With rev-vdW-DF2//r²SCAN+rVV10, we obtain for the etch step (*Ge)GeBr3 → *GeBr + GeBr2(g) (GeBr2 leaving; once the site has reacted with 2 Br2) on Br-terminated Ge(100)-(2×1) (one Br per dimer atom) (simulation box with 1.28 nm² in-plane area) (remark: r2SCAN+rVV10 missed its lab check on barriers; includes the strain of a crowded layer; may include the relief of strain in an etched pit; other bonds change too) a reverse barrier (from the adsorbed products) of 0.91 eV.

With r²SCAN ΔSCF on r²SCAN+rVV10 geometries, we obtain for a C atom (in a molecule with no bond to the surface; bonded to 3 H and C; 2.9 Å above the adsorbate-free surface's top heavy atom) of intact adsorbed (3-aminopropyl)triethoxysilane on a-SiO₂ functionalized with OH at 4.1 groups/nm² (θ = 0.69 nm⁻²) (remark: its lab check passed, but had no case like this; one small patch, and a learned potential made the glass; the surface is metastable, as it has a lower form) a core-level C 1s binding energy (from the vacuum level of the adsorbate-free surface, calibrated to one measured line) of 291.19 eV.

Calculations on gaseous Rh(Me-amd)(CO)2 (name: dicarbonyl(N,N'-dimethylacetamidinato)rhodium) with ωB97M-V//ωB97X-D3(BJ) (remark: not checked against measurements) yield a vertical ionization energy of 7.59 eV, an adiabatic ionization energy of 7.15 eV, an adiabatic electron affinity of 0.26 eV and an anion vertical detachment energy of 1.24 eV.

Calculations on gaseous RuF2Cl2 (name: dichlorodifluororuthenium) with ωB97M-V without VV10//ωB97X-D3(BJ) (remark: a ground state's spin is unsure) yield a dipole moment of 1.22 D.

With scalar-relativistic CCSD(T), we obtain for an isolated Ca⁰–Rh⁰ atom pair (lowest electronic state found, head-on collision, vs. center-of-mass energy) (remark: not checked against measurements) a distance of closest approach (at 10 eV) of 1.452 Å, a distance of closest approach (at 30 eV) of 1.262 Å, a distance of closest approach (at 100 eV) of 1.019 Å, a distance of closest approach (at 300 eV) of 0.804 Å, a distance of closest approach (at 1000 eV) of 0.582 Å and a distance of closest approach (at 3000 eV) of 0.398 Å.

Calculations on the gas-phase dissociative ionization e⁻ + ZnPh → Zn + Ph⁺ + 2 e⁻ with r²SCAN-D4//ωB97X-D3(BJ) (remark: not checked against measurements) yield a thermochemical threshold energy at 0 K of 9.30 eV.

With CCSD(T)//ωB97X-D3(BJ), we obtain for the gas-phase ion-pair formation e⁻ + GaMe2 → GaMe⁺ + CH3⁻ + e⁻ (remark: not checked against measurements) a thermochemical threshold energy at 0 K of 9.19 eV.

With ωB97M-V//ωB97X-D3(BJ), we obtain for the gas-phase dissociation SiMe2(NiPr2)⁻ → SiMe2 + NiPr2⁻ (remark: not checked against measurements) a dissociation energy at 0 K of 2.94 eV.